Within DFT-r2SCAN, CaAg10P2 [I4/mmm] is found to have a r2SCAN resistivity of a square wire of width 8 nm at room temperature of 25.4 μΩ·cm.